Formula  Theory  Remark  log10 of the site-normalized backward rate constant in s⁻¹ at unit coverages, 300 °C
Ti(CH3)Cl3_ad → Ti(CH3)Cl2_ad + Cl_ad on TiSi2(021) (C49 phase, Si termination, axes b > c > a)  harmonic transition-state theory on RPBE//rev-vdW-DF2  the surface itself rearranges; DFT didn't follow the whole path  7.9